Calculated properties

gallium solute at the Σ5 (310)[001] coincidence-site-lattice symmetric tilt boundary in bcc molybdenum, substituting on the most compressed Mo site, one solute atom per 0.78 nm² by r²SCAN (remark: this method missed its lab check) -> solute binding energy relative to a substitutional site in bulk Mo, negative if bound 0.08 eV
Ge at the coincidence interface of Mo(110) with Si-terminated 3C-SiC(111), substituting on the most open Mo site, one solute atom per 0.84 nm², matched at 6:5 surface cells, rotated by 19.5°, SiC strained by 2.3% and 0.2% by r²SCAN (remark: not checked against measurements; an idealized interface, with no sites tried inside the SiC) -> solute binding energy relative to a substitutional site in bulk Mo, negative if bound 0.29 eV
In segregant at the coincidence interface between Mo(110) and β-Si<sub>3</sub>N<sub>4</sub>(0001), one solute atom per 1.05 nm², matched at 15:2 surface cells, rotated by 19.5°, Si3N4 strained by 3.6% and 1.5% by r²SCAN (remark: not checked against measurements; an idealized interface, with no sites tried inside the Si3N4) -> segregation energy at the preferred site with respect to the substitutional position in bulk Mo (negative = exothermic) -1.13 eV
Pd at the Mo(110)/α-quartz SiO<sub>2</sub>(0001) coincidence interface with O-terminated SiO<sub>2</sub>, substituting on the most open Mo site, one solute atom per 1.19 nm², matched at 17:6 surface cells, rotated by 4.7°, SiO2 strained by -0.9% and -4.3% by r²SCAN (remark: not checked against measurements; an idealized interface, with no sites tried inside the SiO2; the partner has distorted) -> solute binding energy relative to a substitutional site in bulk Mo, negative if bound -0.25 eV
Hf at the Mo(110)/TiN(001) coincidence interface, substituting on the most compressed Mo site, one solute atom per 0.84 nm², matched at 12:10 surface cells, rotated by 26.2°, TiN strained by -1.9% and -4.1% by r²SCAN (remark: not checked against measurements; an idealized interface, with no sites tried inside the TiN) -> solute binding energy relative to a substitutional site in bulk Mo, negative if bound 0.39 eV